## amorphous SiO2 after drying, with 1.4 free OH/nm² and exposed, strained Si centers, Cl atom (in Cl4MoO; bonded to Mo; accepting an H bond from O; one of 4 alike) of reacted MoOCl4 (inserted into a surface Si-O bond), areal coverage of 0.69 per square nanometer
PBEsol ΔSCF on r2SCAN+rVV10 geometries results
remark: its lab check passed, but had no case like this; one small patch, and a learned potential made the glass; the surface is metastable, as it has a lower form; other products may be lower
E_B(Cl 2p3/2) (adsorbate-free surface E_vac = 0, calibrated to one experimental line): 204.58 eV

## diamond cubic Si (space group Fd-3m), Au on Si's site next to interstitial C, charge -2, spin 1/2, about Cs symmetry, nucleus: Si with 4 Si at 2.33 to 2.37 Å, 3.29 Å from the atom with the most spin, mean of 2 alike
r2SCAN on HSE06 geometries results
remark: another electronic state than HSE06's; the isotropic part lacks core polarization
²⁹Si a_iso: -50.7 MHz
axial spin-dipolar term b of the ²⁹Si A-tensor (A∥ = a_iso + 2b): -2.87 MHz

## amorphous InGaZnO4 with 6.9 OH per nm², reaction aniline → NHPh* + H* (by N-H scission), 1.16 nm² cell
r2SCAN+rVV10 results
remark: not checked against measurements; one patch of a glass that a learned potential made; the slab has a lower form
reaction energy from the separated reactants to the adsorbed products: -1.29 eV

## transfer of one hydrogen atom from adsorbed Mo(NH)Cl3 to the Mo/N-terminated β-Mo2N(001) surface to leave adsorbed MoNCl3
optB88-vdW//rev-vdW-DF2 results
remark: the same calculation in rev-vdW-DF2 missed its lab check; the program warned about an electronic state
activation barrier relative to the adsorbed reactant: 1.09 eV

## cubic Mo (space group Im-3m), unsupported 0.89-nm-thick nanosheet with (110) faces, made, 4 monolayers, 300 K, transport along [001]
RPBE on rescaled r2SCAN geometries results
remark: not checked against measurements
ballistic conductance per unit width G/W: 20.0 G₀/nm
Sharvin conductance per unit area: 1.73 ×10¹⁵ S/m²
per-area ballistic conductance ratio (G/A)/(G/A)_bulk: 1.39
conductivity normalised by its bulk value at the same constant τ: 1.17

## ZnMe2 adsorbed on hydroxylated monoclinic HfO2(-111), with 2.3 terminal OH and 2.3 bridging OH per nm², molecular adsorbate, areal density 0.76 nm⁻²
r2SCAN+rVV10 results
minimum Zn-Hf distance between adsorbate Zn and surface Hf: 2.86 angstrom
minimum C-Hf distance between adsorbate C and surface Hf: 2.58 angstrom
minimum Zn-O distance between adsorbate Zn and surface O: 2.12 angstrom
largest Δr(Zn–C) upon adsorption: 0.129 angstrom

## the reaction CHCHCHCHCCHC* + O* → CHCCHCHCCHC* + OH* on Ru(10-11)
RPBE//rev-vdW-DF2 results
remark: not checked against measurements
ΔE of reaction with adsorbates at infinite separation: 0.23 eV

## tetragonal RhIn3 (space group P4_2/mnm), structure optimized with r2SCAN
r2SCAN with spin–orbit coupling results
(ρ₀λ)_a, constant mean free path: 48.3 ×10⁻¹⁶ Ω m²
c-axis ρ₀λ figure of merit in the constant-mean-free-path approximation: 33.1 ×10⁻¹⁶ Ω m²
product of bulk resistivity and electron mean free path ρ_0λ (constant λ, conductivity averaged over directions): 41.8 ×10⁻¹⁶ Ω m²

## aqueous conversion of [Ga(CH3S)(H2O)5]²⁺ (octahedral, singlet, ligand bound by 1 thiol S) to [Ga(CH3S)(H2O)4]²⁺ (trigonal bipyramidal, singlet, ligand bound by 1 thiol S), balanced by liquid water; ligand, in any protonation state: methanethiolate
r2SCAN-D4/SMD//B3LYP-D4 with no outer waters results
remark: not checked against measurements
standard Gibbs energy change at 25 °C: 19.5 kJ mol⁻¹

## a-In-Ga-O (cation ratio In:Ga = 1:2), Ga atom (bonded to 6 O; to 5 O without the defect; 4.00 Å from the defect) at an O vacancy holding two H (charge +2; as one H on metal and a hydroxyl; the missing O was bonded to 1 In and 2 Ga; nearest metals Ga at 1.8 Å, In at 2.1 Å, Ga at 2.2 Å, In at 3.3 Å and Ga at 3.6 Å)
r²SCAN results
remark: not checked against measurements; a learned potential made the glass; the structure isn't a minimum in HSE06; without the cell's charged background, about 0.2 eV higher per unit of positive charge; with the core hole its sign may differ
initial-state chemical shift of the Ga 1s binding energy from its mean in the defect-free film: 0.01 eV
initial-state chemical shift of the Ga 1s XPS binding energy from the same atom's defect-free value: 0.67 eV

## acetylacetonate release IrO(acac)* → IrO* + acac* on iridium (111), acac: acetylacetonate
optB88-vdW//rev-vdW-DF2 results
remark: the same calculation in rev-vdW-DF2 missed its lab check; DFT didn't follow the whole path; the saddle is mainly another motion than the bond's breaking
activation barrier relative to the adsorbed reactant: 0.56 eV

## otherwise H-covered Si(110), reaction Si2H5* → SiH* + SiH4(g) (elimination from an adsorbed fragment; the group's SiH3 leaves with one of its own H atoms) at two bonded surface atoms (Ge-Si2H5 and Ge-H), 1.25 nm² cell
RPBE//r2SCAN+rVV10 results
remark: not checked against measurements; no saddle was found
activation barrier: 1.59 eV